Simulation summary

Within r²SCAN+SOC, Al substituting for Ga in Ti10Ga6N in P-31m (8.33% Al) is found to have a density of states within about 0.4 eV of the Fermi level of 0.850 states/eV per atom.

A neutral Rh-on-Nb antisite in Nb6MnRh in Pm-3 (32-atom cell) was studied in OFR2 (remark: doubtful: the cells may be in different spin or electronic states, so their differences needn't come from the stated change), where its density of states within about 0.4 eV of the Fermi level equals 0.992 states/eV per atom, its spin polarisation near the Fermi level equals -13.08 %, its net spin moment of the cell equals 5.623 μB and its largest spin moment on one atom equals 2.563 μB.

Ga replacing In (12-fold site) in Sc3Rh2In4 in P-6 (substituted fraction x = 1/12) was studied in N12, where its density of states within about 0.4 eV of the Fermi level equals 0.559 states/eV per atom.

CuAl2-type CuIn2 was studied in r²SCAN, where its density of states within about 0.4 eV of the Fermi level equals 0.326 states/eV per atom.

Si substituting for Al (site 2 of 2) in Ag3CuAl2 in P3m1 (1 in 8) was studied in LDA, where its density of states within about 0.4 eV of the Fermi level equals 0.316 states/eV per atom.

Within r²SCAN, La replacing Ba (6-fold site) in Ba3Cr2O8 in R-3m (substituted fraction x = 1/6) (remark: doubtful: the cells may differ in a second way, such as a distortion that only some of them made, so their differences needn't come from the stated change) is found to have a density of states within about 0.4 eV of the Fermi level of 0.302 states/eV per atom.

Cu3AsSe4 in I-42m was studied in TM, where its density of states within about 0.4 eV of the Fermi level equals 0.367 states/eV per atom.

Ta5As2P3 in P-6m2 was studied in MGGAC, where its density of states within about 0.4 eV of the Fermi level equals 0.145 states/eV per atom.